formula & system & method & ZPE correction to the adsorption energy before reaction [eV] & zero-point vibrational energy correction to the reaction energy, separated reactants to product [eV] \\
\hline
alpha-cristobalite SiO$_2$ (101) surface bearing 4.9 F per square nanometre & etch step (*O)2SiF2 + F(g) → (*O)SiF3 + *O• (F• breaking the Si-O back bond, from the Si side; once the site has reacted with 1 HF), 1.63 nm² surface cell & r²SCAN+rVV10 & 0.01 & 0.03 \\